Calculations on Se on O's site in α-Al2O3 (R-3c) with DD-RSH-CAM (remark: this charge state isn't settled) yield a nearest-neighbour Se–Al distance, charge state 0 of 2.15 Å and a magnitude of the Se displacement from its lattice site for defect charge 0 of 0.15 Å.